Simulation summary

diffusion of the Ni vacancy along the Σ5 (210)[001] symmetric tilt grain boundary in fluorite NiSi2 / DFT (r2SCAN) (remark: not checked against measurements) / ΔE_seg (reference: same defect in bulk NiSi2, negative = segregation favored) -1.29 eV
diffusion of the Si vacancy along the metastable form of the coincidence interface of Si-terminated NiSi2(111) with N-terminated TiN(111), matched at 7:12 surface cells, rotated by 10.9°, TiN strained by -2.8% and -2.8% / DFT-PBEsol (remark: the same calculation in r2SCAN missed its lab check; an idealized interface; the clean interface may be only metastable) / ΔE_seg (reference: same defect in bulk NiSi2, negative = segregation favored) -0.11 eV
diffusion of the Ni self-interstitial along the coincidence interface of Si-terminated NiSi2(111) with Si-terminated 3C-SiC(111), 9:13 coincidence cell, rotation angle 13.9°, SiC strained by 2.9% and 2.9% / RPBE (remark: the same calculation in r2SCAN missed its lab check; an idealized interface; the defect's lowest form includes an antisite, and might come apart) / ΔE_seg (reference: same defect in bulk NiSi2, negative = segregation favored) -1.54 eV